Computed values

When V₂AsF₃ (I4/mmm, tetragonal) is calculated with r2SCAN+U, the maximum magnetic moment on an individual atom is 1.77 Bohr magnetons, the μ_0M_s is 0.00 T, the absolute value of the spin polarization at E_F is 0.0 % and the energy of the lowest non-ferromagnetic order relative to the ferromagnetic state is -48.6 meV per magnetic atom.